DFT results

SCAN gives Se<sub>2</sub>Zr (Fm-3m) (remark: doubtful: it includes the strain energy of another functional's geometry) a relative energy vs. the P42/nmc polymorph of 73.98 meV atom⁻¹. GGA-PBEsol predicts that rutile-type O<sub>2</sub>Zr has a relative energy vs. the P42/nmc polymorph of 49.77 meV atom⁻¹. LDA gives fluorite TiO2 (Fm-3m) a relative energy vs. the P42/nmc polymorph of 115.9 meV atom⁻¹. GGA-PBEsol predicts that S<sub>2</sub>Zr (I4<sub>1</sub>/amd) has a relative energy vs. the P42/nmc polymorph of -77.92 meV atom⁻¹. GGA-PBEsol gives tetragonal BH<sub>4</sub>Na (P4<sub>2</sub>/nmc) (initial space group P-421c) a relative energy vs. the P42/nmc polymorph of 0.000 meV atom⁻¹. GGA-PBE gives HfS2 (Fm-3m) a relative energy vs. the P42/nmc polymorph of 80.51 meV atom⁻¹. LDA gives monoclinic HfO2 (P21/c) (remark: doubtful: it includes the strain energy of another functional's geometry) a relative energy vs. the P42/nmc polymorph of -35.08 meV atom⁻¹.